Simulation summary

[AM05] Tc2PdPtO8 in P-1 (remark: doubtful: it includes the strain energy of another functional's geometry): energy of mixing from TcPdO4 and TcPtO4 in the P21/c structure = -2.597 meV/atom